DFT results

compound & case & theory & remark & result \\
\hline
elementary step HN(CH3)2* + * → CH3NHCH2* + H* on Ru(0001) & - & harmonic transition-state theory on r2SCAN+rVV10//rev-vdW-DF2 & the same calculation in rev-vdW-DF2 missed its lab check on barriers & log10 kf(200 °C) in s⁻¹ 7.0; log10 kf(300 °C) in s⁻¹ 8.0; log10 kf(400 °C) in s⁻¹ 8.7; log10 of the reverse rate coefficient in s⁻¹ per surface site at 300 °C, for unit coverages of the reacting species 3.8; common logarithm of the reaction probability per molecule striking the surface from the gas at 300 °C 0.0 \\
the reaction SiHBr* → SiBr* + H* on Mo(321) & - & harmonic transition-state theory on r2SCAN+rVV10//rev-vdW-DF2 & the same calculation in rev-vdW-DF2 missed its lab check on barriers; the path may rise further; only an estimate, as no saddle converged & log10 kf(200 °C) in s⁻¹ 9.3; log10 kf(300 °C) in s⁻¹ 10.1; log10 kf(400 °C) in s⁻¹ 10.6; log10 of the reverse rate coefficient in s⁻¹ per surface site at 300 °C, for unit coverages of the reacting species 13.1 \\
CH3OH* dissociation to CH2OH* and H* on the Mo/N termination of β-Mo2N(001) & - & harmonic transition-state theory on r2SCAN+rVV10//rev-vdW-DF2 & the same calculation in rev-vdW-DF2 missed its lab check on barriers & log10 kf(200 °C) in s⁻¹ 4.5; log10 kf(300 °C) in s⁻¹ 5.8; log10 kf(400 °C) in s⁻¹ 6.7; common logarithm of the reaction probability per molecule striking the surface from the gas at 300 °C -1.3 \\
dissociation of adsorbed AlH2(N(CH3)3) into adsorbed AlH(N(CH3)3) and an adsorbed H atom on the (111) surface of Ir & - & harmonic transition-state theory on optB88-vdW//rev-vdW-DF2 & the same calculation in rev-vdW-DF2 missed its lab check on barriers & log10 kf(200 °C) in s⁻¹ 12.1; log10 kf(300 °C) in s⁻¹ 12.3; log10 kf(400 °C) in s⁻¹ 12.5 \\
elementary step SiH(CH3)2* + * → SiHCH3* + CH3* on Ni(111) & - & harmonic transition-state theory on optB88-vdW//rev-vdW-DF2 & the same calculation in rev-vdW-DF2 missed its lab check on barriers & log10 kf(200 °C) in s⁻¹ 5.3; log10 kf(300 °C) in s⁻¹ 6.5; log10 kf(400 °C) in s⁻¹ 7.3; log10 of the reverse rate coefficient in s⁻¹ per surface site at 300 °C, for unit coverages of the reacting species 7.4 \\
the reaction TiF* → Ti* + F* on Si-terminated C54-TiSi2(111) precovered with 8.8 Si per nm² & 1.36 nm² cell & harmonic transition-state theory on optB88-vdW//rev-vdW-DF2 & the same calculation in rev-vdW-DF2 missed its lab check on clean surfaces' barriers; the surface itself rearranges; no saddle was found on the path & log10 kf(200 °C) in s⁻¹ 2.9; log10 kf(300 °C) in s⁻¹ 4.7; log10 kf(400 °C) in s⁻¹ 6.0; log10 of the reverse rate coefficient in s⁻¹ per surface site at 300 °C, for unit coverages of the reacting species 11.8 \\
cyclo[CH(SiH2)CHCHCHCH]* ⟶ (Cp)* + SiH2* on Mo3Si(110) with Si termination & - & harmonic transition-state theory on r2SCAN+rVV10//rev-vdW-DF2 & the same calculation in rev-vdW-DF2 missed its lab check on barriers & log10 kf(200 °C) in s⁻¹ 10.6; log10 kf(300 °C) in s⁻¹ 11.2; log10 kf(400 °C) in s⁻¹ 11.6; log10 of the reverse rate coefficient in s⁻¹ per surface site at 300 °C, for unit coverages of the reacting species 9.5 \\
CH3C(C)NH* → CH3CNH* + C* on Rh(111) & - & harmonic transition-state theory on r2SCAN+rVV10//rev-vdW-DF2 & the same calculation in rev-vdW-DF2 missed its lab check on barriers; the slab's lower magnetic state isn't used & log10 kf(200 °C) in s⁻¹ 5.7; log10 kf(300 °C) in s⁻¹ 6.9; log10 kf(400 °C) in s⁻¹ 7.8; log10 of the reverse rate coefficient in s⁻¹ per surface site at 300 °C, for unit coverages of the reacting species 4.7 \\
the reaction cyclo[C(CH3)(SiH3)CHCHCHCH]* → (MeCp)* + SiH3* on Si-terminated PtSi(011) (axes b < a < c) & - & harmonic transition-state theory on optB88-vdW//rev-vdW-DF2 & the same calculation in rev-vdW-DF2 missed its lab check on barriers & log10 kf(200 °C) in s⁻¹ -0.4; log10 kf(300 °C) in s⁻¹ 1.9; log10 kf(400 °C) in s⁻¹ 3.5; log10 of the reverse rate coefficient in s⁻¹ per surface site at 300 °C, for unit coverages of the reacting species -4.5; common logarithm of the reaction probability per molecule striking the surface from the gas at 300 °C -1.4 \\
the reaction SiCl3* → SiCl2* + Cl* on Cu(111) & - & harmonic transition-state theory on RPBE//rev-vdW-DF2 & - & log10 kf(200 °C) in s⁻¹ 9.0; log10 kf(300 °C) in s⁻¹ 9.7; log10 kf(400 °C) in s⁻¹ 10.2; log10 of the reverse rate coefficient in s⁻¹ per surface site at 300 °C, for unit coverages of the reacting species 9.9 \\
reaction MoH2Cp2* + H* → MoH2(Cp)* + CpH* on Si-terminated hexagonal MoSi2(10-11) & - & harmonic transition-state theory on RPBE//rev-vdW-DF2 & DFT didn't follow the whole path & log10 of the forward reaction rate per site in s⁻¹ at unit coverages and 200 °C -3.2; log10 of the forward reaction rate per site in s⁻¹ at unit coverages and 300 °C -0.4; log10 of the forward reaction rate per site in s⁻¹ at unit coverages and 400 °C 1.6; log10 of the reverse rate coefficient in s⁻¹ per surface site at 300 °C, for unit coverages of the reacting species -14.0 \\
the reaction Ni(iPr-amd)* → Ni(CH3CH(CH3)NC(CH3)NC(CH3)CH3)* + H* on Ni-terminated δ-Ni2Si(100) (axes b < a < c) & iPr-amd: N,N'-diisopropylacetamidinate & harmonic transition-state theory on rev-vdW-DF2 & this method missed its lab check on barriers & log10 kf(200 °C) in s⁻¹ 8.6; log10 kf(300 °C) in s⁻¹ 9.6; log10 kf(400 °C) in s⁻¹ 10.2; log10 of the reverse rate coefficient in s⁻¹ per surface site at 300 °C, for unit coverages of the reacting species 8.4 \\
CHCHC* → CHC* + CH* step on the Al-terminated (110) facet of γ-TiAl & - & harmonic transition-state theory on r2SCAN+rVV10//rev-vdW-DF2 & the same calculation in rev-vdW-DF2 missed its lab check on barriers; the slab's lower magnetic state isn't used & log10 kf(200 °C) in s⁻¹ 8.5; log10 kf(300 °C) in s⁻¹ 9.3; log10 kf(400 °C) in s⁻¹ 9.9; log10 of the reverse rate coefficient in s⁻¹ per surface site at 300 °C, for unit coverages of the reacting species 3.8 \\
reaction Ta(CH3NCH2)(N(CH3)2)4* → Ta(N(CH3)2)4* + CH3NCH2* on Si-terminated TaSi2(10-12) & - & harmonic transition-state theory on optB88-vdW//rev-vdW-DF2 & the same calculation in rev-vdW-DF2 missed its lab check on barriers; an earlier saddle may be higher & log10 kf(200 °C) in s⁻¹ 1.2; log10 kf(300 °C) in s⁻¹ 3.2; log10 kf(400 °C) in s⁻¹ 4.6; log10 of the reverse rate coefficient in s⁻¹ per surface site at 300 °C, for unit coverages of the reacting species -7.9 \\
CH3CO(a) → CH3C(a) + O(a) on CoSi2(110)-Co/Si & - & harmonic transition-state theory on rev-vdW-DF2 & this method missed its lab check on barriers & log10 kf(200 °C) in s⁻¹ 7.1; log10 kf(300 °C) in s⁻¹ 8.0; log10 kf(400 °C) in s⁻¹ 8.7; log10 of the reverse rate coefficient in s⁻¹ per surface site at 300 °C, for unit coverages of the reacting species -2.4 \\
the reaction Ti(CH3)(Cp)* → Ti(CH3)* + (Cp)* on Si-terminated TiSi(210) (axes b < c < a) & - & harmonic transition-state theory on RPBE//rev-vdW-DF2 & the saddle has no imaginary mode on a rigid slab; DFT didn't follow the whole path & log10 kf(200 °C) in s⁻¹ -6.6; log10 kf(300 °C) in s⁻¹ -3.2; log10 kf(400 °C) in s⁻¹ -0.8; log10 of the reverse rate coefficient in s⁻¹ per surface site at 300 °C, for unit coverages of the reacting species 9.5 \\